Calculated properties

Formula & Symmetry & Case & Theory & Formation energy [eV per atom] \\
\hline
Th$_{3}$Ge$_{2}$ & P4/mbm & - & DFT-PBE & -0.7 \\
GaAgSeS & Pna2$_{1}$ & - & DFT-PBE & -0.5 \\
GaOHF$_{2}$ & Ima2 & - & r2SCAN+rVV10 & -2.3 \\
K2SrP4O12 & I-4 & - & DFT-PBE & -2.4 \\
Zn$_{2}$BaSb$_{2}$ & I4/mmm & - & r2SCAN+rVV10 & -0.6 \\
Li3Mn4Ni4Ge4 & P-43m & - & DFT-r2SCAN & -0.3 \\
K$_{4}$SeBr$_{2}$ & R$\bar{3}$m & - & r2SCAN+rVV10 & -1.6 \\
YbCo4P12 & Im-3 & - & DFT-r2SCAN & -0.6 \\
Au$_{2}$K$_{2}$P$_{2}$Se$_{6}$ & C2/m & - & optB86b-vdW & -0.5 \\
ZnFe$_{3}$Zr$_{2}$ & P6$_{3}$/mmc & - & DFT-r2SCAN & -0.2 \\
K$_{2}$VO$_{6}$As & P2$_{1}$ & - & DFT-r2SCAN & -2.1 \\
CrLaSe$_{3}$ & Pnma & - & DFT-r2SCAN & -1.6 \\
SbONCl$_{8}$ & P1 & - & r2SCAN+D4 & -0.6 \\
VAlSrBaO$_{6}$ & F$\bar{4}$3m & - & DFT-r2SCAN & -3.0 \\
LaCa$_{4}$SbTe$_{4}$ & Cmcm & - & DFT-r2SCAN & -1.8 \\
V$_{2}$RbSbO$_{8}$ & C2/m & spin-restricted & DFT-r2SCAN & -2.3 \\